DFT results

| Formula | Symmetry | Theory | Result |
|---|---|---|---|
| beta-La2WO6 | - | DFT-r2SCAN | second-order elastic constant C44 39.2 GPa; second-order elastic constant C55 51.7 GPa; second-order elastic constant C66 43.7 GPa |
| RhV4S8 | P-1 | DFT-r2SCAN | second-order elastic constant C45 2.1 GPa; second-order elastic constant C46 1.8 GPa; second-order elastic constant C56 5.0 GPa |
| Au5 Pd5 Y2 | C2/m, no. 12 | DFT-r2SCAN | second-order elastic constant C11 170 GPa; second-order elastic constant C12 129 GPa; second-order elastic constant C13 118 GPa; second-order elastic constant C22 178 GPa; second-order elastic constant C23 116 GPa; second-order elastic constant C33 178 GPa |
| In2 Sn1 Sr3 | Cmmm, no. 65 | DFT-r2SCAN | second-order elastic constant C44 27.8 GPa; second-order elastic constant C55 31.1 GPa; second-order elastic constant C66 10.3 GPa |
| Ni5Si2 | Cccm | DFT-r2SCAN | second-order elastic constant C44 47.1 GPa; second-order elastic constant C55 28.0 GPa; second-order elastic constant C66 106 GPa |
| cubic SiP2 | - | DFT-r2SCAN | second-order elastic constant C11 216 GPa; second-order elastic constant C12 72.0 GPa; second-order elastic constant C44 103 GPa |
| KNiAl2(PO4)3·2H2O | C2/c, no. 15 | r2SCAN+U | second-order elastic constant C11 143 GPa; second-order elastic constant C12 44.7 GPa; second-order elastic constant C13 54.9 GPa; second-order elastic constant C22 127 GPa; second-order elastic constant C23 76.5 GPa; second-order elastic constant C33 150 GPa |
| Ba4 S1 Te3 | Pmmm, no. 47 | r2SCAN+rVV10 | second-order elastic constant C11 60.9 GPa; second-order elastic constant C12 10.1 GPa; second-order elastic constant C13 34.1 GPa; second-order elastic constant C22 82.9 GPa; second-order elastic constant C23 10.2 GPa; second-order elastic constant C33 61.4 GPa |
| Ag2 Ba2 S2 Se1 | C2/m, no. 12 | r2SCAN+rVV10 | second-order elastic constant C44 9.8 GPa; second-order elastic constant C55 19.2 GPa; second-order elastic constant C66 27.7 GPa; second-order elastic constant C15 -0.6 GPa; second-order elastic constant C25 3.7 GPa; second-order elastic constant C35 -6.4 GPa |
| Al1 O4 Ta1 | P21/c, no. 14 | DFT-r2SCAN | second-order elastic constant C44 166 GPa; second-order elastic constant C55 136 GPa; second-order elastic constant C66 184 GPa; second-order elastic constant C15 54.7 GPa; second-order elastic constant C25 -20.1 GPa; second-order elastic constant C35 37.6 GPa |
| Cu1 O9 S3 | Cc, no. 9 | DFT-r2SCAN | second-order elastic constant C46 -0.1 GPa |
| Cr1 Ni5 Zn4 | P4/mmm, no. 123 | DFT-r2SCAN | second-order elastic constant C11 265 GPa; second-order elastic constant C12 82.2 GPa; second-order elastic constant C13 151 GPa; second-order elastic constant C33 213 GPa; second-order elastic constant C44 129 GPa; second-order elastic constant C66 69.4 GPa |
| Ca1 Co1 N2 Sr1 | C2/m, no. 12 | DFT-r2SCAN | second-order elastic constant C46 0.6 GPa |
| Sc1 Sr1 Te4 Y1 | P2/m, no. 10 | r2SCAN+rVV10 | second-order elastic constant C11 79.7 GPa; second-order elastic constant C12 19.9 GPa; second-order elastic constant C13 23.8 GPa; second-order elastic constant C22 73.6 GPa; second-order elastic constant C23 19.2 GPa; second-order elastic constant C33 51.9 GPa |
| Be1 Ge1 Na2 O4 | P21/c, no. 14 | DFT-r2SCAN | second-order elastic constant C46 -8.3 GPa |
| Al1 Sb3 Sr3 | Cmce, no. 64 | r2SCAN+rVV10 | second-order elastic constant C44 20.1 GPa; second-order elastic constant C55 17.5 GPa; second-order elastic constant C66 19.4 GPa |